At the r2SCAN+rVV10 level, a 6-atom Pt cluster on hydroxylated monoclinic HfO2(-111), with 2.3 terminal OH and 2.3 bridging OH per nm² (lowest heaped or upright form) shows a shortest Pt-Pt distance within the cluster of 2.43 Å, a shortest distance to a surface O atom of 2.10 Å, a net Bader charge on the cluster of -0.22 e, a net Hirshfeld spin moment on the cluster of 0.0 μB and an adhesion energy against the free cluster frozen in this shape (positive if bound) of 7.72 eV.